Computed values

We ran r2SCAN + Landauer transport on the Σ73 (1 1 12)[1-10] symmetric tilt grain boundary in bcc W (remark: this method missed its lab check) and found that its specific resistance is 0.796 fΩ m², its mean electron reflection probability is 41.3 % and its Landauer conductance per area is 0.5185 ×10¹⁵ S/m².
When the reaction Al(CH3)2* + MoO2Br2* → Al(CH3)2Br* + MoO2Br* on Mo(111) is calculated with rev-vdW-DF2 (remark: this method missed its lab check; the barrier may be too low, as DFT didn't follow the whole path), the activation barrier from the separately adsorbed reactants is 0.58 eV.
We ran HSE06 on a vacancy–silicon defect pair (Vac_Ge–Si_Ge) in rutile germanium oxide (most stable configuration of each charge state) (remark: not checked against measurements) and found that its relaxation volume (charge -2, Fermi level at the valence band top) is 2.8 Å³ and its relaxation volume (charge -2, Fermi level at the conduction band bottom) is -14.1 Å³.
We ran detailed balance with unit sticking on rev-vdW-DF2 on CH3C(CH2)OH(ads) on Ru(0001) (remark: this method missed its lab check on binding energies) and found that its log10 of the desorption rate constant in s⁻¹ (200 °C) is 1.6, its log10 of the desorption rate constant in s⁻¹ (300 °C) is 4.4 and its log10 of the desorption rate constant in s⁻¹ (400 °C) is 6.4.